DFT results

trigonal Hf1 S2 Se2 Sn1 in P3m1, No. 156
functional: revTPSS
remark: doubtful: it includes the strain energy of another functional's geometry
enthalpy of formation: -0.97 eV/atom

monoclinic Cd2 Ga1 Na1 S1 Se3 in Cm, No. 8
functional: r2SCAN+rVV10
enthalpy of formation: -0.88 eV/atom